Calculated properties

r2SCAN molecular dynamics predicts that the recoil ejection of ZrF from the surface of monoclinic ZrO$_2$(-111), initially bare, with O replaced by 2 F at 6.8 per nm² (kick along the outward normal to the group ZrF as a whole with ligands that it shared with its neighbours, which has 4 Zr-O, 3 Zr-F and 1 F-Zr bonds to the surface and whose Zr lies 2.95 Å below the highest atom, 1.33 nm² cell at 0 K, one trajectory after a recoil of 14.21 eV, the departing fragment being the kicked atoms with any ligands that hung on them, less any that have broken away) (remark: may be off, as the trajectory didn't conserve energy well) has an E$_⊥$ of the departing fragment at 107.62 fs of 2.70 eV, an E$_⊥$ of the departing fragment at 136.34 fs of 1.25 eV, an E$_⊥$ of the departing fragment at 175.34 fs of 0.74 eV, an E$_⊥$ of the departing fragment at 217.34 fs of 1.18 eV and an E$_⊥$ of the departing fragment at 253.34 fs of 1.09 eV.
r2SCAN molecular dynamics gives the recoil ejection of HfF from the surface of reconstructed bare m-HfO$_2$ (001), with O swapped for 2 F at 0.9 nm⁻² (kick along the outward normal to the group HfF as a whole with ligands that it shared with its neighbours, which has 6 Hf-O and 1 F-Hf bonds to the surface and whose Hf lies 1.42 Å below the highest atom, 1.06 nm² cell at 0 K, one trajectory after a recoil of 23.85 eV, the departing fragment being the kicked atoms with any ligands that hung on them, less any that have broken away) an E$_⊥$ of the departing fragment at 315.27 fs of 0.90 eV.